First-principles data

## In<sub>2</sub>Hf<sub>2</sub>O<sub>7</sub> (C2/m, monoclinic)
vdW-DF3-opt1 results
mean atomic volume: 14.9 Å3/atom